{"compound": "ordered Hf2.5Zr0.5N2", "space_group": "C2/m, no. 12", "system": "(11-2)-oriented surface", "method": "the study of adsorption in HSE06 (starting from r²SCAN's structures)", "adsorption energy of O by HSE06 [eV]": -2.67}
{"compound": "GeAs2Te4", "space_group": "R-3m, no. 166", "method": "HSE06", "theoretical least direct gap [eV]": 0.72}
{"compound": "Au2InGaO4", "space_group": "P-3m1", "method": "r²SCAN", "formation energy [eV/atom]": -1.20}
{"compound": "Ba3Ta6Si4O26", "space_group": "P-62m", "system": "(0001) surface", "method": "r²SCAN", "surface energy [J/m2]": 0.93}